Computed values

Calculations on Ti₃HfSi₈ [C222] ((001) biaxial strain, ε = -3.6%) with TPSS yield a N(E) within ~0.4 eV of EF of 0.331 states/eV per atom.
Calculations on Ti₈C₅ [R3̄m] ([0001] axis strained uniaxially by +1.5%) with PBEsol yield a N(E) within ~0.4 eV of EF of 0.516 states/eV per atom.
With BLYP, we obtain for NbW2CN2 [P3m1] (at 8 GPa) a N(E) within ~0.4 eV of EF of 0.512 states/eV per atom.
With PBE+rVV10L, we obtain for Co₈NbTa₂Ti [R3m] a N(E) within ~0.4 eV of EF of 1.416 states/eV per atom, a DOS spin polarization near EF of -5.23 % and a maximum local spin moment of 0.201 μ_B.
Calculations on gamma-brass Zn₈Ag₅ ([111] axis strained uniaxially by -1.5%) with PBEsol (remark: doubtful) yield a N(E) within ~0.4 eV of EF of 0.194 states/eV per atom and an elastic strain energy of 0.850 meV per atom.
With PBEsol, we obtain for TaZr₂TiSe₈ [C2/m] ((100) biaxial strain, ε = +0.75%) (remark: doubtful: the average over energy may be far from the value at the Fermi level itself, and can even change the other way) a N(E) within ~0.4 eV of EF of 0.360 states/eV per atom.
Calculations on VW₃Se₆Te₂ [P3m1] with PBE yield a N(E) within ~0.4 eV of EF of 0.170 states/eV per atom, a DOS spin polarization near EF of -25.63 % and a maximum local spin moment of 0.816 μ_B.
With r2SCAN, we obtain for WHfN₂ [P3m1] a N(E) within ~0.4 eV of EF of 0.301 states/eV per atom.
With PBE, we obtain for Ag₃KSe₂ [C2/m] ((010) biaxial strain, ε = +1.6%) (remark: doubtful) a N(E) within ~0.4 eV of EF of 0.052 states/eV per atom.
With WC, we obtain for Ru₃IrO₈ [Cmmm] a N(E) within ~0.4 eV of EF of 0.585 states/eV per atom.
Calculations on VMgPI [P4/mmm] with r2SCAN (remark: doubtful) yield a N(E) within ~0.4 eV of EF of 0.408 states/eV per atom.
Calculations on LaIr3 [R-3m] (+3% uniaxial strain along [1-100], other dimensions held) with vdW-DF-cx (remark: doubtful: the cells may differ in a second way, such as a distortion that only some of them made, so their differences needn't come from the stated change) yield a N(E) within ~0.4 eV of EF of 0.904 states/eV per atom.
Calculations on FePt3 [P4/mmm] (at 4.5 GPa) with PW91 yield a N(E) within ~0.4 eV of EF of 0.983 states/eV per atom and a maximum local spin moment of 3.131 μ_B. In experiments on FePt3 (Cu3Au type, Pm-3m) at ambient pressure, the ordered moment is 3.3 μB (for Fe, 0 K, saturation moment).
Calculations on NiCo₄Si₁₀ [R3̄m] ((101̄0) biaxial strain, ε∥ = +2.4%, ε⊥ = 0) with r2SCAN yield a N(E) within ~0.4 eV of EF of 0.281 states/eV per atom, an elastic strain energy of 19.00 meV per atom and a ⟨σ∥⟩ (tension positive) of 9.504 GPa.
Calculations on MoZrNb₂O₈ [Pmm2] with PBEsol (remark: doubtful) yield a N(E) within ~0.4 eV of EF of 0.850 states/eV per atom, a maximum local spin moment of 0.000 μ_B and a DOS spin polarization near EF of -41.16 %.
With rev-vdW-DF2, we obtain for WVTi₂Si₈ [C222] a N(E) within ~0.4 eV of EF of 0.367 states/eV per atom.